compound & space group & method & remark & result \\
\hline
In3AlAs2P2 & No. 25 & HSE06 & - & maximum zone-centre vibrational frequency of the computational cell 398.2 cm-1; E_mix (ref. In3AlP4 and In3AlAs4, both Pmm2) 5.058 meV/atom \\
CaLa & No. 164 & PBEsol & - & calculated VBM–CBM gap 0.00 eV \\
PNO2Cl6 & No. 12 & mTASK & doubtful & hole effective mass (harmonic mean over directions) 3.018 m_0 \\
Ru2IrSi3 & No. 123 & LAK & - & near-Fermi-level density of states (DOS, window half-width ≈ 0.2 eV) 0.474 states/eV per atom \\